DFT results

Formula  Space group  Case  Functional  Remark  Result
clean Ge(100)-p(2×2) with buckled dimers  -  C atom (bonded to 3 H and N; one of 6 alike) of intact adsorbed HfCp(NMe2)3, surface concentration Γ = 0.78 nm⁻²  PBEsol ΔSCF on r²SCAN+rVV10 geometries  not checked against measurements; partly dissociated, with a bond stretched by over 18%  C 1s CLS (reference: C bonded to 3 H and 1 N in CpHf(NMe2)3 gas) -0.38 eV
S$_3$SeZn$_4$  P-43m  substitutional Cr on the Zn site (CrZn), alloy with ordered site occupancies  r²SCAN with HSE06 band edges  such peaks were too low in GaN; this method missed its lab check on levels  vertical emission energy for radiative electron capture by the +1 state 1.65 eV